First-principles data

compound	system	functional	remark	bonded F–C distance [Å]	Δz above the uppermost heavy atom of the adsorbate-free surface [Å]
bare (111) slab of bixbyite-phase Y2O3	F atom (in C5HF6O2; bonded to C; one of 5 alike) of reacted hexafluoroacetylacetone (enol) (split into C5HF6O2 (on Y) and H (on O)), adsorbate coverage of 0.52 per nm²	r²SCAN+rVV10	other products may be lower	1.33	3.7